Simulation summary

Mg4NiO4(OH)2 (P-3m1)
functional: r2SCAN+U+rVV10
300 K effective density of valence-band states NV: 1.3e+20 cm⁻³
splitting between the top valence band and the next same-spin band: 0.00 eV
ΔE to VB top of opposite spin: 0.54 eV

CsMnICl6 (C2)
functional: r2SCAN+U+rVV10
300 K effective density of valence-band states NV: 4.5e+20 cm⁻³
splitting between the top valence band and the next same-spin band: 0.13 eV
ΔE to VB top of opposite spin: 0.05 eV

K2BaUSe4 (P2/m)
functional: r2SCAN+rVV10
300 K effective density of valence-band states NV: 1e+20 cm⁻³
splitting between the top valence band and the next same-spin band: 0.30 eV
ΔE to VB top of opposite spin: 0.96 eV

Li5Nb6O18 (P1)
functional: r²SCAN
300 K effective density of valence-band states NV: 9.5e+20 cm⁻³
splitting between the top valence band and the next same-spin band: 0.04 eV
ΔE to VB top of opposite spin: 0.01 eV